Calculated properties

HSE06 + spin-orbit coupling predicts that hole transport in Ag2CdSiSe4 in I-42m has a Seebeck coefficient α for a doping density of 1e+18/cm³ at 600 K of 679 uV/K, a Seebeck coefficient α for a doping density of 1e+19/cm³ at 600 K of 481 uV/K, a Seebeck coefficient α for a doping density of 1e+20/cm³ at 600 K of 286 uV/K and a Seebeck coefficient α for a doping density of 1e+21/cm³ at 600 K of 117 uV/K.